Computed values

According to vdW-DF2, a neutral S-on-Sn antisite (next to 5 As and 1 S) in Sn4As3S (Cmmm) (32-atom cell, from the pure elements) (remark: doubtful: it includes the strain energy of another functional's geometry) has a formation enthalpy of 0.1 eV. According to GGA-PBEsol, In substituting for Ag in TiAg2 (P6/mmm) (1 in 18) has a substitution energy E<sub>sub</sub> of -0.6 eV. At the HSE level, the orthorhombic Ca<sub>2</sub>Cu<sub>3</sub>O<sub>5</sub>(100) surface (#65) (7.7 Å thick) shows a DOS near E<sub>F</sub> (about ±0.2 eV) of 0.303 states/eV per atom. At the rVV10 level, monoclinic Ag<sub>2</sub>InNiF<sub>8</sub> (#10) shows a unit-cell edge length a of 5.209 angstrom, a lattice parameter b of 6.524 angstrom and a unit cell dimension c of 5.219 angstrom. At the r²SCAN level, a Sn<sub>In</sub> center in rhombohedral Cd<sub>2</sub>In<sub>3</sub>AlO<sub>8</sub> (#166) (substitution level 1/6) shows a substitution energy E<sub>sub</sub> of 0.6 eV. At the GGA-PBEsol level, orthorhombic Ca<sub>4</sub>Ta<sub>4</sub>SO<sub>13</sub> (#51) (distant dopant pair) shows a pair binding energy (negative = bound) of 0.349 eV. At the HSE level, monoclinic Y<sub>2</sub>Sc<sub>2</sub>GeBiTe<sub>2</sub> (#10) shows a formation energy per atom of -1.2 eV per atom. According to r²SCAN, AgCuF6 (R-3) has a unit-cell edge length a of 5.027 angstrom and a unit cell dimension c of 13.69 angstrom. According to TM, a V<sub>Nb</sub><sup>0</sup> center in hexagonal Ta<sub>2</sub>NbN<sub>3</sub> (#194) (cell size N<sub>atoms</sub> = 48) has a DOS near E<sub>F</sub> (about ±0.4 eV) of 0.300 states/eV per atom. According to TASK, the rhombohedral CdGaSbTe(11-20) surface (#160) (8.8 Å thick) has a CBM depth below vacuum of 3.3 eV. At the r²SCAN level, the (110) surface of Ta2MnRu (P4/mmm) (4.3 Å film) shows a DOS near E<sub>F</sub> (about ±0.2 eV) of 0.841 states/eV per atom, a near-E<sub>F</sub> spin polarization of -38.80 % and a largest atomic spin magnetic moment of 2.252 Bohr magnetons. According to HSE, P substituting for S in NaCNS (Pnma) (1 in 8) has a substitution energy E<sub>sub</sub> of 2.2 eV. According to r2SCAN+rVV10, CrAu8 (I4/mmm) has a theoretical E<sub>g</sub> of 0.0 eV. According to r²SCAN, a Mg<sub>Ti</sub><sup>0</sup> center in orthorhombic SrMg<sub>2</sub>Ti<sub>2</sub>O<sub>7</sub> (#44) (cell size N<sub>atoms</sub> = 24) has a net spin magnetic moment per cell of 2 Bohr magnetons and a largest atomic spin magnetic moment of 0.634 Bohr magnetons. At the PET-OMAD-S (machine-learned potential) level, monoclinic Y<sub>6</sub>AsP<sub>4</sub>Bi (#12) shows a volume per atom of 24 Å³ per atom. At the AM05 level, Pt substituting for Ag in Au2Ag (I4/mmm) (1 in 9) (remark: doubtful: it includes the strain energy of another functional's geometry) shows a substitution energy E<sub>sub</sub> of 0.0 eV. According to r²SCAN, a Si<sub>Ga</sub> center (next to 4 As) in orthorhombic InGa<sub>2</sub>NAs<sub>2</sub> (#44) (25% Si doping) has a DOS near E<sub>F</sub> (about ±0.4 eV) of 0.175 states/eV per atom. At the HSE level, a H<sub>i</sub><sup>0</sup> center in monoclinic BaTiO<sub>3</sub> (#12) (vs. pure elements, 30 atoms/cell) (remark: doubtful: the cell isn't fully relaxed) shows a formation enthalpy of 0.6 eV. According to HSE, the tetragonal ordered W<sub>0.5</sub>Mo<sub>0.5</sub>Pt<sub>2</sub>(110) surface (#123) (3.9 Å thick) has a theoretical E<sub>g</sub> of 0.0 eV. At the r²SCAN level, a S<sub>Br</sub> center (site 1 of 2) in rhombohedral Na<sub>2</sub>AgSbBr<sub>6</sub> (#146) (substitution level 1/24) (remark: doubtful) shows a substitution energy E<sub>sub</sub> of 1.8 eV. At the GGA-PBEsol level, a Sc<sub>Ta</sub> center in tetragonal TaVMo<sub>6</sub> (#123) (substitution level 1/4) shows a substitution energy E<sub>sub</sub> of 0.9 eV. At the HSE level, triclinic Mg<sub>2</sub>Cd<sub>4</sub>Hg<sub>2</sub>AsTe<sub>7</sub> (#1) (dopants close together) (remark: doubtful: it includes the strain energy of another functional's geometry) shows a pair binding energy (negative = bound) of -0.110 eV. According to GGA-PBEsol, a Ru<sub>Ni</sub> center in wolframite NiWO<sub>4</sub> (substitution level 1/4) (remark: not the ground state) has a substitution energy E<sub>sub</sub> of 0.7 eV. At the MACE-MPA-0+D3(BJ) (machine-learned potential) level, monoclinic BaSrBi<sub>4</sub>O<sub>8</sub> (#8) shows a formation energy per atom of -1.9 eV per atom.